Computed values

Formula & System & Method & Remark & Result \\
\hline
chlorine-terminated Si(111) surface & reaction GeH4(g) + Cl* → GeH3* + HCl(g) (exchange with a surface group; the two bonds swap partners) at a surface Si atom, 1.15 nm² cell & rev-vdW-DF2//r²SCAN+rVV10 & not checked against measurements & barrier height ΔE‡ referenced to the adsorbed reactant state 3.00 eV; transition-state energy relative to the separated reactants 2.85 eV; reverse barrier height measured from the adsorbed product state 2.54 eV; effective activation barrier E_eff (maximum height of any state above any preceding state, desorption included) 3.00 eV \\
noncrystalline SiO₂ surface with 4.1 OH per 100 Å² & etch step (*O)3Si(OH) + H3PO4(g) → (*O)2Si(OH)(OPO(OH)2) + *OH (H3PO4 breaking the Si-O back bond), at the Si that starts bonded to O at 1.59, O at 1.62, O at 1.64 and O at 1.65 Å, whose 1.65 Å bond breaks, 1.45 nm² cell & HSE06-D3(BJ)//r²SCAN+rVV10 with a CCSD(T) cluster correction & r2SCAN+rVV10 missed its lab check on barriers; a higher saddle may lie on the way; one patch of a glass that a learned potential made; one site of one small amorphous model; the surface is metastable, as it has a lower form & ΔE‡ relative to the adsorbed reactants 1.18 eV; transition-state energy relative to the separated reactants -0.25 eV; reverse activation energy 1.06 eV \\